First-principles data

## hexagonal Na1 Zn2 (space group P6/mmm, hexagonal)
PBEsol results
density: 4.749 g/cm^3
average nearest-neighbor distance: 2.747 Å
lattice constant a: 4.632 Å
unit-cell edge length c: 2.892 Å
⟨d<sub>NN</sub>⟩ (Na site, 14-fold coordination): 3.019 Å

## orthorhombic As1 B1 In2 P2 (space group Imm2, orthorhombic)
r2SCAN results
density: 4.953 g/cm^3
average nearest-neighbor distance: 2.199 Å
lattice constant a: 3.863 Å
cell length b: 11.57 Å
unit-cell edge length c: 5.660 Å
⟨d<sub>NN</sub>⟩ (B site, 4-fold coordination): 2.108 Å

## orthorhombic Al4 In1 N5 (space group Immm, orthorhombic)
PBEsol results
density: 5.268 g/cm^3
average nearest-neighbor distance: 2.024 Å
lattice constant a: 2.940 Å
cell length b: 4.222 Å
unit-cell edge length c: 14.87 Å
⟨d<sub>NN</sub>⟩ (Al site, 6-fold coordination): 2.074 Å

## BiSbSe3 (space group R3m)
PBE+D3(BJ) results
density: 6.939 g/cm^3
average nearest-neighbor distance: 2.865 Å
lattice constant a: 4.083 Å
unit-cell edge length c: 28.22 Å
average distance from the Se site to its first coordination shell: 2.928 Å

## monoclinic Al1 Ga3 N4 (space group Pm, monoclinic)
r2SCAN results
density: 5.449 g/cm^3
average nearest-neighbor distance: 1.916 Å
lattice constant a: 5.139 Å
cell length b: 3.163 Å
unit-cell edge length c: 5.477 Å
conventional unit-cell parameter β: 90.04 °

## NiAs-type CrSb (space group P63/mmc), spins alternating (10-10) planes
PBE results
density: 7.045 g/cm^3
average nearest-neighbor distance: 2.736 Å
experiment: CrSb (P63/mmc): density = 7.11 g/cm³

## SiTa (space group I-4m2)
PBEsol results
density: 10.53 g/cm^3
average nearest-neighbor distance: 2.520 Å
lattice constant a: 4.839 Å
unit-cell edge length c: 2.816 Å
⟨d<sub>NN</sub>⟩ (Ta site, 6-fold coordination): 2.619 Å

## monoclinic B3 Pt4 (space group C2/c, monoclinic)
PBEsol results
density: 16.49 g/cm^3
average nearest-neighbor distance: 2.151 Å
lattice constant a: 6.881 Å
cell length b: 5.343 Å
unit-cell edge length c: 9.030 Å
conventional unit-cell parameter β: 99.56 °

## trigonal Ga3 In2 N9 Sc3 Y1 (space group P31m, trigonal)
PBEsol results
density: 6.474 g/cm^3
average nearest-neighbor distance: 2.177 Å
lattice constant a: 5.505 Å
unit-cell edge length c: 7.708 Å
⟨d<sub>NN</sub>⟩ (Ga site, 6-fold coordination): 2.177 Å

## monoclinic Au1 Sb2 Si2 (space group C2/c, monoclinic)
PBEsol results
density: 7.361 g/cm^3
average nearest-neighbor distance: 2.543 Å
lattice constant a: 11.21 Å
cell length b: 5.883 Å
unit-cell edge length c: 7.445 Å
conventional unit-cell parameter β: 114.1 °

## orthorhombic Hf1 Nb3 O8 (space group Pmm2, orthorhombic)
PBE results
density: 7.462 g/cm^3
average nearest-neighbor distance: 2.036 Å
lattice constant a: 3.588 Å
cell length b: 7.069 Å
unit-cell edge length c: 5.135 Å
⟨d<sub>NN</sub>⟩ (Nb site, 4-fold coordination): 2.044 Å

## rhombohedral As1 F4 Na1 (space group R-3m, rhombohedral)
r2SCAN results
density: 3.870 g/cm^3
average nearest-neighbor distance: 2.149 Å
lattice constant a: 3.830 Å
unit-cell edge length c: 17.62 Å
⟨d<sub>NN</sub>⟩ (As site, 8-fold coordination): 2.196 Å

## tetragonal Pb4 S1 Se3 (space group I4/mmm, tetragonal)
PBEsol results
density: 8.243 g/cm^3
average nearest-neighbor distance: 3.000 Å
lattice constant a: 6.046 Å
unit-cell edge length c: 24.20 Å

## trigonal Bi1 Ga2 N3 (space group P3m1, trigonal)
LDA results
density: 8.037 g/cm^3
average nearest-neighbor distance: 2.025 Å
lattice constant a: 3.255 Å
unit-cell edge length c: 17.59 Å
⟨d<sub>NN</sub>⟩ (Bi site, 4-fold coordination): 2.322 Å

## MoAl4 (space group Immm)
PBEsol results
density: 3.857 g/cm^3
average nearest-neighbor distance: 2.525 Å
lattice constant a: 4.269 Å
cell length b: 5.559 Å
unit-cell edge length c: 7.397 Å
⟨d<sub>NN</sub>⟩ (Al site, 7-fold coordination): 2.660 Å
experiment: MoAl4 (Cm): density = 4.287 g/cm³ (X-ray)

## SnGeSe2 (space group P4/mmm)
PBE results
density: 5.718 g/cm^3
average nearest-neighbor distance: 2.937 Å
lattice constant a: 4.156 Å
unit-cell edge length c: 5.874 Å
⟨d<sub>NN</sub>⟩ (Se site, 6-fold coordination): 2.938 Å